Task: estimate the PBE result for TiHfCN (P4/mmm) (+1.5% biaxial strain in the (001) plane).
Answer: volume 11.3 Å³/atom

Q: What does PBE+D3(BJ) give for ordered Cd0.25Hg0.75Cl2 (P-42m)?
A: The calculated smallest direct gap is 1.820 eV.

Q: What does vdW-DF-C09 give for ScCl (R-3m)?
A: The density of states within about 0.2 eV of the Fermi level is 1.720 states/eV per atom and the mean Fermi velocity is 0.946 10⁵ m/s.

Q: What does PBEsol+D3 give for ordered Sn0.25Ge0.25Si0.5O2 (Cmm2) (under biaxial strain of -0.8% in the (100) plane)?
A: The hole mass (harmonic mean over directions) is 1.381 m_e.

Task: estimate the LAK result for ordered Mg0.5Zn0.5Se (P-4m2) ((100) in-plane biaxial strain of +1%, no out-of-plane cell relaxation).
Answer: calculated band gap 2.63 eV

Q: What does r2SCAN give for YB4 (P4/mbm)?
A: The energy of formation is -0.67 eV/atom.
Experiment gives YB4 (P4/mbm) a formation enthalpy of -261.7 kJ/mol (UB4 type, 298 K, reaction calorimetry with Pt).

Q: What does PET-OMat-S+D3(BJ) (machine-learned potential) give for a 2D form of tin sulfide (SnS2) (under an in-plane biaxial strain of +0.75%)?
A: The energy relative to the unstrained cell is 1.200 meV/atom and the mean in-plane stress, positive in tension is 0.653 N/m.

Task: estimate the optB88-vdW result for intermetallic ScVMo2 (P2/m) (under biaxial strain of +1.5% in the (010) plane).
Answer: density of states within about 0.2 eV of the Fermi level 1.007 states/eV per atom and mean Fermi velocity 3.787 10⁵ m/s

Q: What does LDA give for intermetallic MnZn3 (Pm-3m) (remark: not the ground state)?
A: The density of states within about 0.2 eV of the Fermi level is 0.547 states/eV per atom, the mean Fermi velocity is 4.112 10⁵ m/s, the spin polarisation near the Fermi level is 6.11 % and the largest spin moment on one atom is 2.158 μB.
In the lab, MnZn3 (α) shows an ordered moment of 2.5 μB (for Mn, neutron diffraction).

Q: What does r2SCAN give for lithium osmium palladium oxide (Li3Os3PdO8) (R-3m) (remark: doubtful: two programs disagree under PBEsol)?
A: The density of states within about 0.4 eV of the Fermi level is 0.330 states/eV per atom.

Task: estimate the PBEsol result for ordered Ba1.5Sr0.5H3NSe6 (P-6).
Answer: calculated band gap 0.16 eV

Task: estimate the r2SCAN result for intermetallic TiVGa5 (Pmc21) (under biaxial strain of +2% in the (010) plane).
Answer: density of states within about 0.4 eV of the Fermi level 0.448 states/eV per atom, energy relative to the unstrained cell 10.06 meV/atom and mean in-plane stress, positive in tension 4.928 GPa

Q: What does PBEsol give for C1 Ge1 Pb2 (P3m1)?
A: The density of states within about 0.2 eV of the Fermi level is 0.403 states/eV per atom, the mean Fermi velocity is 4.227 10⁵ m/s, the shear modulus (Hill average) is 17.84 GPa, the Young's modulus (Hill average) is 48.38 GPa, the elastic constant C11 is 78.83 GPa and the elastic constant C12 is 41.82 GPa.

Task: estimate the r2SCAN+rVV10 result for Co3 Ge1 Pd1 Si3 (R3) (under biaxial strain of +2% in the (0001) plane).
Answer: calculated band gap 0.00 eV

Q: What does PBE give for Nb1 O4 Si1 (I-4m2)?
A: The volume is 11.3 Å³/atom.

Task: estimate the r2SCAN result for lanthanum palladium arsenide (LaPd2As2) (I4/mmm) (under biaxial strain of +2% in the (001) plane).
Answer: density of states within about 0.2 eV of the Fermi level 0.308 states/eV per atom, energy relative to the unstrained cell 5.799 meV/atom and mean in-plane stress, positive in tension 2.261 GPa

Task: estimate the PBE+D3(BJ) result for rock-salt LuS.
Answer: density of states within about 0.2 eV of the Fermi level 0.401 states/eV per atom and mean Fermi velocity 9.709 10⁵ m/s

Q: What does r2SCAN give for ordered Ga0.5Al0.5N (Pmc21) (uniaxial ε_[010] = -3%, ε⊥ = 0)?
A: The calculated smallest direct gap is 3.711 eV.

Q: What does HSE06 give for tetragonal PbTiO3 (P4mm)?
A: The calculated band gap is 3.27 eV.

Q: What does r2SCAN give for magnesium cobalt manganese oxide (MgCoMn3O8) (R-3m)?
A: The largest spin moment on one atom is 2.950 μB.

Task: estimate the PBEsol result for intermetallic MoRu (R-3m).
Answer: density 11.40 g/cm³, mean distance to the nearest neighbour 2.725 Å, lattice constant a 2.730 Å, lattice constant c 13.34 Å and shortest distance from Ru to another atom 2.725 Å

Task: estimate the PBE result for As1 Na3 S4 (P-421c) (under biaxial strain of -1.2% in the (100) plane).
Answer: energy relative to the unstrained cell 1.228 meV/atom and mean in-plane stress, positive in tension -0.575 GPa

Task: estimate the PBE+D3(BJ) result for Mo3ReS5Se3 (Pm) (+1% uniaxial strain along [010]).
Answer: density of states within about 0.4 eV of the Fermi level 0.271 states/eV per atom, energy relative to the unstrained cell 0.671 meV/atom and uniaxial stress, positive in tension 1.294 GPa

Task: estimate the LDA result for intermetallic YSn2Pb (P4/mmm) (remark: doubtful).
Answer: mean Fermi velocity 6.020 10⁵ m/s

Q: What does r2SCAN give for Ge1 O2 (P63/mmc)?
A: The density is 2.788 g/cm³, the mean distance to the nearest neighbour is 1.717 Å, the lattice constant a is 5.606 Å, the lattice constant c is 9.157 Å and the mean distance from the Ge site to its 4 nearest neighbours is 1.717 Å.
As measured, Ge1 O2 (tetragonal, P42/mnm) has a density of 6.239 g/cm³ (298 K).

Task: estimate the PBE+D3(BJ) result for niobium bismuth chloride (NbBiCl) (P3m1).
Answer: density of states within about 0.2 eV of the Fermi level 0.567 states/eV per atom and mean Fermi velocity 4.246 10⁵ m/s

Task: estimate the PBEsol result for Al3GaN4 (Pm-3m) (at 3 GPa).
Answer: lattice constant a 4.079 Å, density 5.056 g/cm³, mean distance to the nearest neighbour 2.040 Å, shortest distance from N to its first shell of neighbours 2.040 Å, longest distance from N to its first shell of neighbours 2.040 Å and change in volume -1.139 %

Task: estimate the MACE-MPA-0 (machine-learned potential) result for ordered CuGa0.5Al0.5O2 (P-3m1).
Answer: volume 10.9 Å³/atom

Task: estimate the MACE-MPA-0 (machine-learned potential) result for sodium lanthanum hafnium oxide (NaLaHf2O6) (I-42m).
Answer: lowest optical phonon at the zone centre (negative if imaginary) -125.3 cm⁻¹

Task: estimate the PBEsol result for ordered InP0.75As0.25 (R3m) (under biaxial strain of +2% in the (0001) plane).
Answer: lattice constant a 4.278 Å, lattice constant c 40.61 Å, density 4.854 g/cm³, mean distance to the nearest neighbour 2.566 Å, shortest distance from As to its first shell of neighbours 2.627 Å and longest distance from As to its first shell of neighbours 2.635 Å

Task: estimate the PBE result for HfTaFe4 (P63mc) (+0.75% biaxial strain in the (0001) plane).
Answer: strain normal to the (0001) plane -0.424 %

Q: What does PBE give for erbium manganese phosphide (Er2Mn7P4) (Pmn21)?
A: The volume is 13.8 Å³/atom.